Calculated properties

At the r2SCAN on HSE06 geometries level, W on Hf's site in monoclinic HfO2 (P21/c) (charge 0, spin 1, about C1 symmetry, nucleus: Hf with 7 O at 2.04 to 2.25 Å, 3.4 Å from the atom with the most spin) (remark: hardly checked against measurements for such a metal; the isotropic part lacks core polarization) shows a ¹⁷⁷Hf Fermi contact hyperfine interaction of 6.03 MHz and a ¹⁷⁷Hf anisotropic hyperfine parameter b (A∥ = a + 2b) of 0.20 MHz.